| formula | space group | system | theory | calculated band gap Eg [eV] |
|---|---|---|---|---|
| AlGaIn6P8 | No. 160 | - | LDA | 0.43 |
| PdPtZr2Ge2 | No. 187 | - | HSE06 | 0.00 |
| Zn4Si3GeN8 | P1 | at 6 GPa | HSE06 | 4.78 |
| Ni2CoFe | No. 123 | +2% biaxial strain in the (001) plane, other dimensions held | r2SCAN+SOC | 0.00 |